We ran r2SCAN+rVV10 on KPrSiS4 in P21, No. 4 (at 600 K) and found that its lattice thermal conductivity within one 100 nm grain (a) is 0.55 W/(m K), its lattice thermal conductivity within one 100 nm grain (b) is 0.62 W/(m K) and its lattice thermal conductivity within one 100 nm grain (c) is 0.38 W/(m K).
When CoAlO3 in R-3, No. 148 (at 600 K) is calculated with r2SCAN+U, the lattice thermal conductivity within one 100 nm grain (a) is 13 W/(m K), the lattice thermal conductivity within one 100 nm grain (b) is 13 W/(m K) and the lattice thermal conductivity within one 100 nm grain (c) is 11 W/(m K).
When BaCa2Y6O12 in P-6 (at 300 K) is calculated with r2SCAN meta-GGA, the lattice thermal conductivity within one 100 nm grain (a) is 1.6 W/(m K), the lattice thermal conductivity within one 100 nm grain (b) is 1.6 W/(m K) and the lattice thermal conductivity within one 100 nm grain (c) is 4.8 W/(m K).
We ran r2SCAN meta-GGA on Nb2FeNiSn2 in I-42d, No. 122 (at 300 K) and found that its lattice thermal conductivity within one 100 nm grain (a) is 10 W/(m K), its lattice thermal conductivity within one 100 nm grain (b) is 10 W/(m K) and its lattice thermal conductivity within one 100 nm grain (c) is 9.7 W/(m K).
When ScSe2 in C2/m, No. 12 (at 300 K) is calculated with r2SCAN meta-GGA, the lattice thermal conductivity within one 100 nm grain (a) is 3.3 W/(m K), the lattice thermal conductivity within one 100 nm grain (b) is 2.8 W/(m K) and the lattice thermal conductivity within one 100 nm grain (c) is 3.6 W/(m K).
When NiRhTeO6 in P42nm, No. 102 (at 600 K) is calculated with r2SCAN+U, the lattice thermal conductivity within one 100 nm grain (a) is 7.9 W/(m K), the lattice thermal conductivity within one 100 nm grain (b) is 7.9 W/(m K) and the lattice thermal conductivity within one 100 nm grain (c) is 9.9 W/(m K).
When ZnWN2 in P63/mmc, No. 194 (at 300 K) is calculated with r2SCAN meta-GGA, the lattice thermal conductivity within one 100 nm grain (a) is 18 W/(m K), the lattice thermal conductivity within one 100 nm grain (b) is 18 W/(m K) and the lattice thermal conductivity within one 100 nm grain (c) is 5.1 W/(m K).
We ran r2SCAN+rVV10 on AgAlSnSe4 in I-4 (at 300 K) and found that its lattice thermal conductivity within one 100 nm grain (a) is 1.1 W/(m K), its lattice thermal conductivity within one 100 nm grain (b) is 1.1 W/(m K) and its lattice thermal conductivity within one 100 nm grain (c) is 1.4 W/(m K).